Computed values

smithsonite (ZnCO3) [R-3c] / GGA-PBEsol / formation energy -1.5 eV per atom [experimental value: formation enthalpy -812.78 kJ/mol (298.15 K)]